Q: What does r2SCAN+rVV10 with HSE06 band edges give for F_{O} in monoclinic ZrMo₂O₈ [C2/m] (lattice site 4i, frac. coords [0.39, 0, 0.63]) (remark: further charges may be stable)?
A: The spectral width of the emission at T = 300 K (h⁺ capture, initial q = 0) is 0.71 eV.